When a Cl atom (in Cl3Si; bonded to Si; one of 3 alike) of reacted SiHCl3 (split into Cl3Si (on O) and H (on Si)) on dried amorphous SiO2, with strained, exposed Si and 1.4 free OH per nm² (coverage 0.69 per nm²) is calculated with HSE06 ΔSCF on r²SCAN+rVV10 geometries (remark: its lab check passed, but had no case like this; one small patch, and a learned potential made the glass; the surface is metastable, as it has a lower form; other products may be lower), the Cl 2p3/2 XPS binding energy referred to the vacuum level of the surface before adsorption and calibrated to a single measured peak is 206.06 eV. We ran HSE06 ΔSCF on r²SCAN+rVV10 geometries on a Cl atom (in Cl5Si2; bonded to Si; accepting an H bond from O; Cl-Si 2.19 Å; one of 3 alike) of the adsorbed product of the step O-H* + Si2Cl6 → O-Si(SiCl3)Cl2* + HCl (SiCl3 = trichlorosilyl) on hydroxylated α-Al2O3 (0001) facet with bridge-bonded OH at a surface concentration of 15.3/nm² (areal coverage of 0.73 per square nanometer) (remark: its lab check passed, but had no case like this; the product may have lower forms) and found that its Cl 2p3/2 XPS binding energy referred to the vacuum level of the surface before adsorption and calibrated to a single measured peak is 202.41 eV. We ran RPBE ΔSCF on r²SCAN+rVV10 geometries on a Cl atom (in C2H6ClSi; bonded to Si, and to Ru of the surface) of reacted SiMe2Cl2 (split into C2H6ClSi (on Ru) and Cl (on Ru)) on bare Ru(0001) surface (areal coverage of 0.99 per square nanometer) (remark: its lab check passed, but had no case like this; other products may be lower) and found that its EB(Cl 2p3/2) (EF = 0, calibrated to one experimental line) is 198.97 eV.